{"formula": "La3In2Ge4", "sg": "C2/m", "xc": "GGA-PBEsol", "ΔH_f [eV atom⁻¹]": -0.64}